{"compound": "Mg2Ru5B4", "space_group": "Pbam", "system": "crystal structure from r2SCAN, cell edges c, a, b in order of increasing length", "method": "HSE", "average Fermi velocity [×10⁵ m/s]": 5.10}
{"compound": "Mg2Rh", "space_group": "I4/mmm", "system": "r2SCAN-relaxed structure", "method": "GGA-PBEsol", "average Fermi velocity [×10⁵ m/s]": 7.79}